{"compound": "SmPd2Ga", "space_group": "Pnma", "method": "r2SCAN", "interband ε2 (3 eV)": 12, "interband ε2 (5 eV)": 6.1}
{"compound": "lanthanum platinum gallium silicide LaPtGaSi", "space_group": "Cmcm, no. 63", "method": "r2SCAN", "interband ε2 (0.5 eV)": 22, "interband ε2 (0.75 eV)": 24, "interband ε2 (1 eV)": 23, "interband ε2 (1.25 eV)": 21, "interband ε2 (1.5 eV)": 18, "interband ε2 (2 eV)": 15}
{"compound": "Ba-Mg-Ag compound Ba2MgAg2", "space_group": "P4/mbm, no. 127", "method": "r2SCAN", "interband ε2 (3 eV)": 5.8, "interband ε2 (5 eV)": 2.6}
{"compound": "Hf-Ta-Sn compound HfTaSn", "space_group": "I4/mmm, no. 139", "method": "r2SCAN", "interband ε2 (0.5 eV)": 47, "interband ε2 (0.75 eV)": 43, "interband ε2 (1 eV)": 34, "interband ε2 (1.25 eV)": 26, "interband ε2 (1.5 eV)": 23, "interband ε2 (2 eV)": 19}